Formula & System & Functional & Remark & Passivation reaction energy (negative if exothermic) exchanging atoms with black P and Ge (Fermi level at mid-gap of Ge) [eV] \\
\hline
Ge dangling bond (backed by two O and one Ge) with P in place of the Ge near the interface of GeO2 on Ge(001) (model 2) & z = 1.2 Å into amorphous GeO2, with z = 0 at interface 1 & HISS & one site in one model; not checked against measurements & -0.99 \\